Simulation summary

DFT (r2SCAN) run on B2 WMo (Pm-3m) finished: volume = 15.8 Å3/atom
DFT (PBEsol) run on CrFe2Co2Ni7 (P-4m2) finished: volume = 10.6 Å3/atom